Simulation summary

crystal	case	theory	remark	result
adsorbate-free AlSb(110)	neutral Bi atom on Sb's site, surface cell area 1.61 nm²	r²SCAN+rVV10	this method missed its lab check	E<sub>seg</sub>(6→surface), negative = favourable -0.30 eV; 6th-to-2nd-layer segregation energy, negative when segregation is favoured -0.03 eV; E(layer 3) − E(layer 6) -0.03 eV; E<sub>seg</sub>(6→4), negative = favourable 0.00 eV
adsorbate-free AlAs(110)	neutral Si atom on Al's site, surface cell area 1.36 nm²	rev-vdW-DF2//r²SCAN+rVV10	r2SCAN+rVV10 missed its lab check	E<sub>seg</sub>(6→surface), negative = favourable -0.65 eV; 6th-to-2nd-layer segregation energy, negative when segregation is favoured -0.41 eV; E(layer 3) − E(layer 6) -0.33 eV; E<sub>seg</sub>(6→4), negative = favourable -0.22 eV
adsorbate-free AlAs(110)	neutral Mg atom on Al's site, surface cell area 1.36 nm²	RPBE//r²SCAN+rVV10	r2SCAN+rVV10 missed its lab check; may include the trapping of the dopant's carrier	E<sub>seg</sub>(6→surface), negative = favourable -0.38 eV; 6th-to-2nd-layer segregation energy, negative when segregation is favoured 0.04 eV; E(layer 3) − E(layer 6) -0.01 eV; E<sub>seg</sub>(6→4), negative = favourable 0.00 eV
hydrogen-terminated Ge(110) surface	neutral Te atom on Ge's site, surface cell area 1.36 nm²	RPBE//r²SCAN+rVV10	r2SCAN+rVV10 missed its lab check	E<sub>seg</sub>(6→surface), negative = favourable -1.24 eV; E(layer 3) − E(layer 6) -0.08 eV; E<sub>seg</sub>(6→4), negative = favourable -0.05 eV; E<sub>seg</sub>, sixth layer → top layer, with the top-site H released as ½ H<sub>2</sub> gas (negative = favourable) -1.73 eV
adsorbate-free GaAs(110)	neutral Cd atom on Ga's site, surface cell area 1.35 nm²	rev-vdW-DF2//r²SCAN+rVV10	r2SCAN+rVV10 missed its lab check	E<sub>seg</sub>(6→surface), negative = favourable -0.27 eV; 6th-to-2nd-layer segregation energy, negative when segregation is favoured -0.24 eV; E(layer 3) − E(layer 6) -0.02 eV; E<sub>seg</sub>(6→4), negative = favourable -0.01 eV
clean InAs(110)	neutral Se atom on As's site, 1.57 nm² cell	rev-vdW-DF2//r²SCAN+rVV10	r2SCAN+rVV10 missed its lab check; may include the trapping of the dopant's carrier	E<sub>seg</sub>(6→surface), negative = favourable -0.37 eV; 6th-to-2nd-layer segregation energy, negative when segregation is favoured -0.02 eV; E(layer 3) − E(layer 6) 0.09 eV; E<sub>seg</sub>(6→4), negative = favourable 0.00 eV
adsorbate-free InP(110)	neutral Mg atom on In's site, surface cell area 1.47 nm²	RPBE//r²SCAN+rVV10	r2SCAN+rVV10 missed its lab check	E<sub>seg</sub>(6→surface), negative = favourable 0.15 eV; 6th-to-2nd-layer segregation energy, negative when segregation is favoured 0.06 eV; E(layer 3) − E(layer 6) 0.02 eV; E<sub>seg</sub>(6→4), negative = favourable 0.00 eV
adsorbate-free InP(110)	neutral Al atom on In's site, surface cell area 1.47 nm²	rev-vdW-DF2//r²SCAN+rVV10	r2SCAN+rVV10 missed its lab check	E<sub>seg</sub>(6→surface), negative = favourable 0.33 eV; 6th-to-2nd-layer segregation energy, negative when segregation is favoured 0.00 eV; E(layer 3) − E(layer 6) -0.01 eV; E<sub>seg</sub>(6→4), negative = favourable -0.01 eV